Computed values

Crystal	Case	Functional	Remark	Activation barrier relative to the adsorbed state [eV]	ΔE$_{TS}$ (vs. separated reactants) [eV]
dehydrated a-SiO$_2$ (1.4 free OH nm⁻², strained and exposed Si)	reaction SnCl4 → SnCl3* + Cl* (opening one of the surface's Si-O bonds), A = 1.45 nm² per cell	r2SCAN+rVV10	this method missed its lab check on barriers; an unconfirmed saddle; one patch of a glass that a learned potential made; the slab has a lower form	0.61	-0.28